Calculated properties

harmonic transition-state theory on rev-vdW-DF2 predicts that the bond scission of adsorbed NH3 that gives NH2* and H* on molybdenum (110) (remark: this method missed its lab check on barriers) has a log10 of the rate constant of the forward reaction in s⁻¹ at 200 °C of 5.8, a log10 of the rate constant of the forward reaction in s⁻¹ at 300 °C of 6.9, a log10 of the rate constant of the forward reaction in s⁻¹ at 400 °C of 7.7, a log10 of the site-normalized backward rate constant in s⁻¹ at unit coverages, 300 °C of -0.5 and a log10 of the fraction of gas-phase collisions with the surface that lead to reaction at 300 °C of -0.1.